Simulation summary

r2SCAN+rVV10 predicts that the reaction P-O + HBr → P-Br + H-O of one molecule with one P-O bond in BPSG (Si28B6P4O75 model, Si:B:P = 14:3:2) (at the transition state for a representative 1.56 Å P–O bond, attacked P coordinated by 4 O, leaving O by 1 P and 1 Si at 138° to the bond) (remark: the glass is a bond-switching model) has a distance from the attacked P to the leaving O of 1.91 Å, a distance from the attacked P to the molecule's Br of 2.61 Å, a distance from the molecule's Br to the transferred H of 2.01 Å and a distance from the leaving O to the transferred H of 1.01 Å.